First-principles data

According to RPBE on rescaled r²SCAN geometries, an added oxygen atom in amorphous W2N (single cell, highest saddle point on the lowest-barrier percolation path, W neighbors at 1.96, 2.03 and 2.05 Å, no ZPE correction) (remark: not checked against measurements; a cell of the glass isn't fully settled; the settled glass's own saddles weren't calculated, which makes the barrier unsure; one hop may have a higher saddle; for H in metallic glasses such barriers are mostly above the measured ones; a learned potential made the glass) has an activation energy for permeation per atom relative to triplet O2 gas of -0.37 eV.
According to RPBE on rescaled r²SCAN geometries, an added hydrogen atom in amorphous Ta4N (single cell, highest saddle point on the lowest-barrier percolation path, Ta neighbors at 1.83, 1.92 and 1.95 Å, no ZPE correction) (remark: not checked against measurements; for H in metallic glasses such barriers are mostly above the measured ones; a learned potential made the glass) has an activation energy of permeability (per atom, from H2 gas) of 0.27 eV and an Ea for diffusion of 0.66 eV.
At the PBEsol on rescaled r²SCAN geometries level, an added oxygen atom in amorphous Ru50Zr50 (single-cell result, rate-determining transition state of the easiest path percolating through the periodic cell, local environment Zr 2.04, Zr 2.04, Ru 2.06 Å, without zero-point energy) (remark: not checked against measurements; for H in metallic glasses such barriers are mostly above the measured ones; a learned potential made the glass) shows an activation energy for permeation per atom relative to triplet O2 gas of -2.63 eV.
At the PBEsol on rescaled r²SCAN geometries level, an added argon atom in amorphous Ti37Al27C36 (in one cell, at the highest saddle of the easiest endless path, with nearby atoms Al 2.55, Al 2.60, Al 2.65, Al 2.85, Al 3.07, Al 3.11, Al 3.22, Ti 3.45, Ti 3.56 Å away, without zero-point energy) (remark: not checked against measurements; for H in metallic glasses such barriers are mostly above the measured ones; a learned potential made the glass) shows an Ea,perm per atom (Ar gas reference) of 6.47 eV.
At the r²SCAN level, an added carbon atom in amorphous Ta50C25N25 (one cell, highest-energy saddle of the lowest-barrier percolating path, nearby atoms: C 1.33 Å, Ta 1.96 Å, Ta 2.23 Å, Ta 2.34 Å, ZPE omitted) (remark: not checked against measurements; exchange with the host's own atoms wasn't searched, and may be easier; for H in metallic glasses such barriers are mostly above the measured ones; a learned potential made the glass) shows an activation energy for permeation per atom, referenced to carbon in diamond of 2.70 eV and an Ea for diffusion of 3.24 eV.